[PBEsol] calcium nickel phosphide Ca2Ni3P4 in #115: density of states within about 0.4 eV of the Fermi level = 0.484 states/eV per atom
[PET-OMat-S (machine-learned potential)] hafnium aluminum gallium nitride Hf8AlGa3N4 in #166: elastic constant C44 = 74.67 GPa, highest zone-centre vibration of the computed cell = 527.5 cm⁻¹, energy of mixing from Hf2GaN and Hf2AlN in the R-3m structure = 3.860 meV/atom, Poisson's ratio (Hill average) = 0.280, longitudinal speed of sound in a polycrystal = 4.687 km/s, transverse speed of sound in a polycrystal = 2.591 km/s
[HSE06] Ca-Mg-Ni compound Ca2MgNi2 in #71, (100) surface, 6.2 Å film: work function = 3.2 eV
[mBEEF] SrRuAlO6 in P312, neutral Sr interstitial, 27-atom cell: net spin moment of the cell = 5.002 μB, largest spin moment on one atom = 1.169 μB
[rVV10] Pt4SSe4Te3 in #1, phosphorus on the selenium site (site 4 of 4), 1 in 8: substitution energy = 0.3 eV
[r2SCAN] Au2SnBi2 in P21/m, (010) surface, 8.6 Å film: mean distance to the nearest neighbour = 2.785 Å, distance between the film's outermost nuclei = 6.855 Å, shortest distance between two atoms = 2.702 Å
[r2SCAN] B1 cadmium oxide, lutetium on the cadmium site, 6.25% Lu: lattice constant a = 4.740 Å, mean distance from the doped site to its 6 nearest neighbours = 2.269 Å, change in volume per atom = 0.984 %
[PBEsol] platinum aluminum indium silicide Pt6Al5In3Si in #146: formation energy = -0.7 eV per atom
[r2SCAN] CdI2-type silicon disulfide in #164, tungsten on the silicon site, 1 in 24: net spin moment of the cell = 2 μB, largest spin moment on one atom = 0.973 μB
[PET-MAD-S 1.6+D3(BJ) (machine-learned potential)] sodium thallium iodide Na4TlI5 in #71, (001) surface, 11.5 Å film: surface energy = 0.3 J/m²
[r2SCAN+rVV10] NiSbTe in #198, (001) surface, 9.4 Å film: surface energy = 0.7 J/m²
[HSE06] GaB2P3 in #44, (100) surface, 8.4 Å film: ionization potential = 5.9 eV
[HSE06] yttrium scandium indium nitride YScInN3 in #129, neutral nitrogen monovacancy (next to 1 In and 5 Y), 48-atom cell, from the pure elements (remark: doubtful: it includes the strain energy of another functional's geometry): formation energy = 3.3 eV
[HSE06] hafnium titanium selenide Hf3TiSe8 in #1: energy of mixing from HfSe2 and TiSe2 in the Pca21 structure = 9.413 meV/atom
[TM] titanium arsenide Ti2As, (001) film, about 14 Å thick, with V for the outermost Ti: work function = 3.6 eV
[PBEsol] SrRh2SiAs in #107 (remark: without LO-TO splitting): highest zone-center phonon frequency = 340 cm⁻¹